Computed values

Calculations on Pmc2₁ MgZnO₂ with an Ce-for-Zn substitution level of 3.12% (6.6×10²⁰ cm⁻³) (ordered alloy, periodically repeated neutral dopants, lattice constants fixed at the undoped r2SCAN values, no SOC) with LAK on r²SCAN geometries (remark: not checked against measurements) yield a mean energy of the majority-spin Ce d level in the conduction band above the valence band edge of 6.16 eV, an E_d,min − E_V for the majority-spin Ce d level in the conduction band of 6.06 eV, an upper band edge of the majority-channel Ce d states in the conduction band relative to the VBM of 6.43 eV, a filling fraction of the majority-spin Ce d state in the conduction band of 0.0 % and a localisation on the Ce atom of the majority-spin Ce d band in the conduction band of 47 %.